DFT results

Q: What does DFT (r2SCAN) give for La4Sc4SeS [C2/m]?
A: The ⟨d⟩ from the Sc site to its 3 NNs is 2.954 Å.